Sr2FeCuP2 (P-6m2) by HSE06 (remark: not the ground state) -> atomic volume 21.6 Å³ per atom
Hf4Nb4Mo (I4/mmm), +1.2% strain applied along the [100] axis by PET-OMAD-S (machine-learned potential) -> atomic volume 18.9 Å³ per atom